ScZrRuZn (F4̄3m) was studied in AM05, where its volume equals 17 Å³/atom.
Within HSE06, Na₂TiCrS₄ (P2/m) (remark: without LO-TO splitting) is found to have a top optical phonon of 349 cm-1.
Within LAK, MoTiSi₃C₅ (P3m1) is found to have a volume of 12 Å³/atom.
TaV5 (P-3m1) was studied in PBEsol (remark: doubtful), where its Drude plasma energy (along c) equals 6.676 eV.
Within HSE06+D3, Ga₂TeS (P6₃mc) (+2.4% biaxial (0001) strain at constant perpendicular cell length) is found to have a mean distance to the nearest neighbour of 2.494 Å, a shortest distance from Te to its first shell of neighbours of 2.624 Å and a longest distance from Te to its first shell of neighbours of 2.624 Å.
Within PBEsol, B5N2Sb2As (Cm) is found to have an energy of formation of 0.3 eV/atom.
Within optB86b-vdW, In₂Ga₄AsP₃Bi₂ (C2) is found to have a density of states within about 0.4 eV of the Fermi level of 0.110 states/eV per atom.
Within r2SCAN, NbInO₂ (R3̄m) (remark: without LO-TO splitting) is found to have a top optical phonon of 490 cm-1.